Simulation summary

vdW-DF-cx predicts that Cd1 Mg4 O6 Zn1 [C2, No. 5] (remark: doubtful: it includes the strain energy of another functional's geometry) has a formation energy from the elements of -2.40 eV/atom. PBEsol predicts that Ge2 La3 Pd1 Pt1 [C2/c, No. 15] has a formation energy from the elements of -0.90 eV/atom. MACE-MPA-0 (machine-learned potential) gives C2 Hf2 N1 Ta1 [P3m1, No. 156] a formation energy from the elements of -1.15 eV/atom. r2SCAN predicts that Cu1 Ni8 [I4/mmm, No. 139] has a formation energy from the elements of 0.03 eV/atom. PBEsol gives Al4 Co1 Ni1 Pt4 [Amm2, No. 38] a formation energy from the elements of -0.76 eV/atom. HSE06 predicts that Hf6 In2 S1 [Fm-3m, No. 225] (remark: doubtful: it includes the strain energy of another functional's geometry) has a formation energy from the elements of -0.50 eV/atom. PET-OMat-S+D3(BJ) (machine-learned potential) gives a sheet of GeSSe [P21/c] (1 layer) a formation energy from the elements of -0.25 eV/atom. SevenNet-0 (machine-learned potential) gives In2 Ni4 Sr1 [I4/mcm, No. 140] a formation energy from the elements of -0.21 eV/atom. r2SCAN gives Au2 Ti1 Zn2 [Cmcm, No. 63] a formation energy from the elements of -0.30 eV/atom. r2SCAN predicts that Bi1 Ca1 I6 K1 [P312, No. 149] has a formation energy from the elements of -1.39 eV/atom. PBEsol predicts that Cd3 S2 Se2 Te2 Zn3 [Pm, No. 6] has a formation energy from the elements of -0.53 eV/atom. HSE06 predicts that In1 Sn2 Te4 [I-42d, No. 122] (remark: doubtful: it includes the strain energy of another functional's geometry) has a formation energy from the elements of -0.25 eV/atom. HSE06 gives Au1 Bi1 Sr1 [P-6m2, No. 187] (remark: doubtful: it includes the strain energy of another functional's geometry) a formation energy from the elements of -0.77 eV/atom. r2SCAN gives Cu1 Hf5 Zn4 [P4/mmm, No. 123] a formation energy from the elements of -0.20 eV/atom. LDA gives VCl<sub>3</sub> (vanadium(III) chloride) [P-31m, No. 162] (remark: doubtful: it includes the strain energy of another functional's geometry) a formation energy from the elements of -1.39 eV/atom. Experiment gives VCl3 (hexagonal, R-3) a formation enthalpy of -581.2 kJ/mol (298 K). PET-OMAD-S (machine-learned potential) gives Au1 Nb5 Pd4 [P4/mmm, No. 123] a formation energy from the elements of -0.29 eV/atom.